Simulation summary

amorphous SiO2 with a monoclinic HfO2(001) overlayer, Hf atom (bonded to 6 O at 2.04 to 2.17 Å; 2.1 Å from the defect's centre; 1.6 Å into the monoclinic HfO2 from the interface) at an O vacancy (charge +2; 0.7 Å into the monoclinic HfO2 from the interface) in a stack / HSE06 ΔSCF (remark: atoms' shifts narrowly missed their lab check; one small model of the interface; the frozen core made Hf's shifts 21% too large in test molecules) / core-level Hf 4f binding-energy shift (relative to the mean line inside the monoclinic HfO2 without the defect) 1.12 eV
HfO2/SiO2 on Si(110), Hf atom (bonded to 6 O at 1.96 to 2.16 Å; 5.5 Å from the defect's centre; 1.4 Å into the amorphous HfO2 from the SiO2/HfO2 interface nearest the channel's lower face) at interstitial H (charge +1; 1.5 Å into the amorphous SiO2 from the Si/SiO2 interface at the channel's lower face) in a stack / PBEsol ΔSCF on HSE06 geometries (remark: atoms' shifts narrowly missed their lab check; one small model of the interface; a final state kept from drawing electrons into an empty level; the frozen core made Hf's shifts 21% too large in test molecules) / core-level Hf 4f binding-energy shift (relative to the mean line inside the amorphous HfO2 without the defect) 0.16 eV / initial-state part of the Hf 4f shift (relative to the mean line inside the amorphous HfO2 without the defect) 0.05 eV / final-state (screening) part of the Hf 4f shift (relative to the mean line inside the amorphous HfO2 without the defect) 0.11 eV